Simulation summary

O interstitial near the amorphous ZrO2/amorphous Al2O3 interface, z = 2.7 Å into a-ZrO2 (z = 0 at interface 1), bonding neighbors: q = +2, 1 Al + 1 O, and q = -2, 3 Al
functional: HSE06
remark: one site in one model; includes a wider rearrangement of the stack; the defect moves or rebonds away from this site; its depth differs with its charge; this method missed its lab check; includes rebonding
vertical level above valence band of amorphous ZrO2 (charge +1 to 0): 3.57 eV
relaxation energy after the vertical transition (charge +1 to 0): 2.53 eV
mass-weighted displacement ΔQ between the charge states (+1/0): 19.9 amu^½ Å